DFT results

Hf2Au3Li (P4mm) was studied in DFT-PBEsol, where its energy of formation equals -0.4 eV per atom.
In₅P₂As₃ (I4̄m2) (at the lattice parameters of In₅P₂Sb₃) was studied in MACE-MPA-0 (machine-learned potential) (remark: without LO-TO splitting), where its top optical phonon equals 257 cm⁻¹.